Calculated properties

Formula & Space group & System & Functional & Result \\
\hline
Sn$_3$Si$_3$Bi & P1, No. 1 & - & DFT-r2SCAN & density 5.14 g/cm³; energy above competing phases 57 meV/atom; cohesive energy 3.67 eV/atom; states at Fermi level 0.00 per eV per atom \\
IrMgY & Pnma, No. 62 & - & DFT-r2SCAN & theoretical band gap 0.00 eV \\
CaMnO3 & Pnma & (120) surface & DFT-r2SCAN & surface energy 1.52 J/m2 \\
VH & I$\bar{4}$m2, No. 119 & - & DFT-r2SCAN & largest atomic moment 1.04 μB; magnetisation 0.00 T; size of the spin polarisation at Fermi level 0.00 %; lead of parallel spins over the best other order -62.7 meV per magnetic atom \\
Ti$_2$O$_3$ & C2/c, No. 15 & double counting: following, bands: r2scan, kelvin: 600 & r²SCAN+DMFT at 600 K & share of one kind of magnetic ion in the states at the poorer edge of the gap by DMFT 0.00 % \\
NbSr & P4/nmm, No. 129 & - & DFT-r2SCAN & volume 37.6 Å³/atom \\
MnAs$_2$Te$_4$ & R$\bar{3}$m, No. 166 & - & DFT-HSE06 & theoretical band gap 0.64 eV \\
ZnCu$_2$SiO$_4$ & I$\bar{4}$2m, No. 121 & - & DFT-r2SCAN & net moment 0.00 μB/atom \\